At the PET-OMat-S (machine-learned potential) level, LaAlO (P4/nmm) ((001) in-plane biaxial strain of +1%) shows a volume per atom of 22.9 A^3/atom.
At the PBEsol level, Zr2IrSi2 (Immm) shows a volume per atom of 16.4 A^3/atom.
According to r²SCAN-L, WMn₂Ni (P4/mmm) has a volume per atom of 12.2 A^3/atom.
According to r2SCAN, ordered Si₁.₅Ge₀.₅C₃ (Cm) (uniaxially strained by -2.4% along [100]) has a volume per atom of 9.7 A^3/atom.
According to r2SCAN, Ti₂WAl₂ (C2/m) (at 15 GPa) has a volume per atom of 14.6 A^3/atom.
At the HSE06 level, In₂Al₄PSb₅ (Cm) ((001) in-plane biaxial strain of -3.6%) shows a volume per atom of 28.0 A^3/atom.
According to PBEsol, Fe₅GaGe₂ (I4/mmm) has a volume per atom of 11.2 A^3/atom.
At the vdW-DF-cx level, LaCoIn₆ (P4/mmm) shows a volume per atom of 24.0 A^3/atom.
According to PET-MAD-S 1.6 (machine-learned potential), Ga₂As₂Se₃Te₃ (P2/m) (uniaxially strained by +1% along [010]) has a volume per atom of 26.3 A^3/atom.
At the r2SCAN level, Ti₄GaC₃ (P6₃/mmc) ((0001) in-plane biaxial strain of +1%) shows a volume per atom of 12.1 A^3/atom.
At the MACE-MPA-0+D3(BJ) (machine-learned potential) level, Sr₂Sc₂O₅ (P4/mmm) shows a volume per atom of 14.5 A^3/atom.
At the optB86b-vdW+U level, BaMnAlIn₂ (P4/mmm) shows a volume per atom of 24.7 A^3/atom.